Calculated properties

substitutional P on the Al site at the Σ3 (111)[1-10] symmetric tilt grain boundary of CsCl-type IrAl (one impurity atom per 0.62 nm²) was studied in RPBE (remark: not checked against measurements), where its segregation energy from a substitutional site in bulk IrAl (negative if bound) (most stable site) equals -1.86 eV.

Al substituting for Ir at the metastable form of the coincidence interface of IrAl(110) with O-terminated α-quartz SiO2(0001) (antisite areal density 1/1.27 nm⁻², 10:6 coincidence-site supercell, twisted by 0°, with 1.4% and -0.6% strain on SiO2) was studied in GGA-PBEsol (remark: not checked against measurements; an idealized interface, with no sites tried inside the SiO2; the partner has distorted; the clean interface may be only metastable), where its segregation energy from a substitutional site in bulk IrAl (negative if bound) (most stable site) equals -5.29 eV.